formula & space group & system & theory & remark & result \\
\hline
ordered Mg₀.₅Cd₀.₅Cl₂ & C2/m, No. 12 & freestanding sheet, 2-layer-thick film & DFT-LDA & doubtful: the cell isn't fully relaxed & VBM depth below vacuum 8.13 eV \\
zinc blende InP & F-43m & S dopant on a P site (SP), sublattice concentration 1/16 & DFT (PBE) & - & length of lattice vector a 5.971 Å; average nearest-neighbor distance at the 4-coordinate dopant site 2.666 Å; relative variation of the volume per atom 1.224 % \\
HfZrO4 & P-4m2 & - & DFT (PBEsol) & - & length of lattice vector a 3.573 Å; lattice parameter c 5.153 Å \\
rock-salt TiN & Fm-3m & Nb substituting for Ti, 1 in 16 & DFT (PBE) & doubtful & substitutional energy 1.48 eV \\
Ga4AlP4As & Imm2 & (100) surface, 3.9 Å film & MS2 & doubtful: it includes the strain energy of another functional's geometry & specific surface energy 0.69 J/m2 \\
Pt2Mo-type VNi2 & Immm & (001) surface, 3.8 Å film & r2SCAN meta-GGA & - & E$_{vac}$ − E$_F$ 5.00 eV \\
rhombohedral K$_4$ZnP$_2$ & R-3m & neutral Zn on the P site (ZnP), 28-atom host supercell & DFT (PBEsol) & - & net spin magnetic moment per cell 1 μ_B; highest spin moment of any atom 0.067 μ_B \\
orthorhombic ZrTi$_2$N$_3$ & Immm & (001) surface plane, 13.8 Å thick layer & DFT (PBEsol) & - & specific surface energy 3.06 J/m2 \\